Simulation summary

With r2SCAN+rVV10 with HSE06 band edges, we obtain for a cubic ThN(100)/rock-salt NiO(100) Schottky contact (remark: this method failed a lab check: a barrier's change between two metals on one substrate) an n-type Schottky barrier of 2.47 eV and a p-type Schottky barrier of 2.15 eV.

Calculations on an α-Ti$_{3}$AlC$_{2}$(0001)/MoSi2-type OsAl$_{2}$(001) Schottky contact with r2SCAN+rVV10 with HSE06 band edges (remark: this method failed a lab check: a barrier's change between two metals on one substrate) yield an n-type Schottky barrier of 0.46 eV and a p-type Schottky barrier of 0.57 eV.

With r2SCAN with hybrid band edges, we obtain for the interface between amorphous Ta$_{0.6}$B$_{0.4}$O$_{2.1}$ and 4H-SiC (remark: a learned potential made the glass; this method failed a lab check: barrier for electrons) an electron barrier height of 0.672 eV.

Calculations on MoSi$_{2}$ on a Si(001) substrate, with interfacial Se with r2SCAN with HSE06 band edges (remark: this method failed its lab check) yield an n-type Schottky barrier of 0.52 eV and a p-type Schottky barrier of 0.60 eV.

With r2SCAN with HSE06 band edges, we obtain for TiCu2Al on In2AsP(110) (remark: this method failed its lab check) an n-type Schottky barrier of -0.14 eV and a p-type Schottky barrier of 0.89 eV.

Calculations on a monoclinic TaAs$_{2}$(10$\bar{1}$)/half-Heusler YNiSb(110) Schottky contact with r2SCAN+rVV10 with HSE06 band edges (remark: this method failed a lab check: a barrier's change between two metals on one substrate) yield an n-type Schottky barrier of 0.23 eV and a p-type Schottky barrier of 0.17 eV.

Calculations on a hexagonal SrAg$_{5}$(0001)/tetragonal Cu$_{2}$CdGeSe$_{4}$(103) Schottky contact with r2SCAN+rVV10 with HSE06 band edges (remark: this method failed a lab check: a barrier's change between two metals on one substrate) yield an n-type Schottky barrier of 0.24 eV and a p-type Schottky barrier of 0.58 eV.

With r2SCAN+rVV10 with HSE06 band edges, we obtain for monolayer SnS2 on Co(0001) (remark: the sheet didn't stay whole; this method failed a lab check: a barrier's change between two contacts, against spectra) an n-type Schottky barrier of 0.341 eV and a p-type Schottky barrier of 2.122 eV.

Calculations on Ca on an AlAs(001) substrate with r2SCAN with HSE06 band edges (remark: this method failed a lab check: a barrier's change between two contacts on one III–V crystal; this method failed a lab check: a barrier's change between two nitrides or other such compounds on Si or Ge) yield an n-type Schottky barrier of 0.03 eV and a p-type Schottky barrier of 1.96 eV.

Calculations on P-6m2 TaN(10-10) on F-43m InSb(100) with r2SCAN+rVV10 with HSE06 band edges (remark: this method failed a lab check: a barrier's change between two metals on one substrate) yield an n-type Schottky barrier of -0.35 eV and a p-type Schottky barrier of 0.43 eV.

With r2SCAN+rVV10 with HSE06 band edges, we obtain for a tetragonal NbAs(101)/zinc-blende ZnTe(110) Schottky contact (remark: this method failed a lab check: a barrier's change between two metals on one substrate) an n-type Schottky barrier of 0.64 eV and a p-type Schottky barrier of 1.39 eV.

With r2SCAN+rVV10 with HSE06 band edges, we obtain for an orthorhombic Ag$_{3}$Sn(100)/c-BN(110) Schottky contact (remark: this method failed a lab check: a barrier's change between two metals on one substrate) an n-type Schottky barrier of 2.04 eV and a p-type Schottky barrier of 3.75 eV.

With r2SCAN+rVV10 with HSE06 band edges, we obtain for P63/mmc RhTe(10-10) on Pnma Sr3GeO(100) (remark: this method failed a lab check: a barrier's change between two metals on one substrate) an n-type Schottky barrier of 0.85 eV and a p-type Schottky barrier of -0.19 eV.

Calculations on a hexagonal TaB$_{2}$(10$\bar{1}$1)/cubic Lu$_{2}$O$_{3}$(110) Schottky contact with r2SCAN+rVV10 with HSE06 band edges (remark: this method failed a lab check: a barrier's change between two metals on one substrate) yield an n-type Schottky barrier of 1.96 eV and a p-type Schottky barrier of 3.76 eV.

Calculations on an orthorhombic ScSi(111)/stannite Ag$_{2}$ZnSnS$_{4}$(103) Schottky contact with r2SCAN+rVV10 with HSE06 band edges (remark: this method failed a lab check: a barrier's change between two metals on one substrate) yield an n-type Schottky barrier of 0.85 eV and a p-type Schottky barrier of 0.48 eV.

With r2SCAN+rVV10 with HSE06 band edges, we obtain for the interface between Cd(0001) and LaOBr(001) (matlockite structure) an n-type Schottky barrier of 1.13 eV.